Computed values

In4GaP5 (I-4); DFT-PBEsol; electron effective mass: 0.06 m0
SnBi<sub>4</sub>S<sub>7</sub> (P-3m1, #164); rVV10; electron effective mass: 0.23 m0
scandium sesquiselenide (C2/m, #12); DFT-PBEsol (remark: doubtful); electron effective mass: 0.58 m0
NaAsTe2 (R-3m); vdW-DF-cx; electron effective mass: 0.11 m0
Mg<sub>4</sub>SnSe<sub>5</sub> (Immm, #71); DFT-HSE06; electron effective mass: 0.30 m0
In3Al4Sb7 (R3m); vdW-DF-C09; electron effective mass: 0.04 m0
LiAlSnS4 (I-4); HISS; electron effective mass: 0.47 m0
Zn5Se4Te (Imm2); DFT (LDA); electron effective mass: 0.08 m0